First-principles data

Formula, Symmetry, Method, Result
Rb2MnBr3Cl, Ama2, r2SCAN+U+rVV10, mean spins with what they induce (Mn) 5 μB
InRhSbO6, P-31c, r²SCAN, site moments (Rh) 0.47 μB; site moments (O) 0.07 μB